Calculated properties

r2SCAN+rVV10 predicts that LiGeI₃ (No. 161) has a net magnetic moment μ of 0.00 μ_B/atom.
r2SCAN+rVV10 predicts that Rb₂PbBr₆ (No. 87) has a formation energy per atom of -1.25 eV/atom.
r2SCAN predicts that MgSb₂O₄ (No. 14) has a net magnetic moment μ of 0.00 μ_B/atom.
r2SCAN predicts that Pt2Be (Pnma) has an atomic volume of 12.8 A^3/atom.
PBE, averaged at 300 K predicts that tetragonal LiYO₂ has an average hole effective mass of 1.01 m_0.
r2SCAN gives HfFe4P12 (Im-3) a net magnetic moment μ of 0.00 μ_B/atom.
PBE predicts that Tl₂PtHfS₄ (No. 140) has an electron effective mass of 0.38 m_0.
r2SCAN+rVV10 predicts that PdSeCl (No. 131) has a current spin polarisation (positive for majority spin) of 0.0 %, an RMS Fermi velocity v_F,rms of 8.53 10⁵ m/s, an ω_p,min over all directions of 1.02 eV, a bulk resistivity times mean free path, ρ_0λ of 21.9 10⁻¹⁶ Ω m², a resistivity times electron mean free path along the axis where the product is smallest of 7.9 10⁻¹⁶ Ω m² and a resistivity times electron mean free path along the axis where the product is largest of 188.0 10⁻¹⁶ Ω m².
r2SCAN predicts that Mg₂IrPt₂Zn (No. 123) has a D_calc of 13.13 g/cm³, an energy above the lowest-energy combination of other phases of 70 meV/atom, an E_coh per atom of 4.51 eV/atom and an electronic DOS g(E_F) of 0.30 per eV per atom.
In the lab, BaMoO4 (I41/a) shows an optical gap of 4.47 eV (scheelite, powder, ball-milled 30 min at 850 rpm, crystallite size 27 nm, UV-Vis absorption). HSE06 predicts that tetragonal barium molybdate has a calculated smallest valence-to-conduction band separation at the same k-point of 5.59 eV.
PBEsol, at 300 K with vibrations gives Al₃B₄N (No. 8) a PBEsol volume at room temperature including vibrational effects of 9.70 A^3/atom.
Boltzmann equation in PET-MAD, on a structure that the potential relaxed and DFT didn't predicts that ZnInGaO₄ (indium gallium zinc oxide) (No. 160) (temperature: 300) has a direction-averaged lattice thermal conductivity at room temperature from the phonon BTE with a machine-learning interatomic potential of 21.64 W/(m·K), a largest principal value of the lattice thermal conductivity tensor at room temperature (machine learning interatomic potential, phonon BTE) of 23.60 W/(m·K), a lowest principal lattice thermal conductivity (LTC) at room temperature from a phonon BTE calculation with a machine learning potential (MLP) of 17.73 W/(m·K), a highest-to-lowest directional ratio of lattice thermal conductivity κ_l at room temperature obtained by solving the BTE with a machine learning potential (MLP) of 1.33, an isotopically pure mean κ_L at room temperature (MLIP, BTE) of 22.13 W/(m·K) and a mean relative phonon linewidth at room temperature (BTE, machine-learning potential) of 1.4 %.